DFT results

- amorphous SiBCN (hydrogen content 8 at.%, cell composition Si<sub>28</sub>B<sub>24</sub>N<sub>54</sub>C<sub>8</sub>H<sub>10</sub>), reaction B-C + HF → B-F + H-C of one molecule with one B-C bond, at one 1.61 Å bond picked as typical, with the attacked B bonded to 2 N and 1 C, and the leaving C to 1 B and 3 Si at angles of 102°, 110° and 132° to the bond, with the molecule beside it, before it reacts: r2SCAN+rVV10 (remark: the glass is a bond-switching model) interatomic distance from the attacked B center to the leaving-group C 1.61 Å, interatomic distance from the attacked B center to the F of the reacting molecule 3.14 Å, separation between the incoming molecule's F and the transferred H 1.00 Å, leaving C–transferred H separation 3.28 Å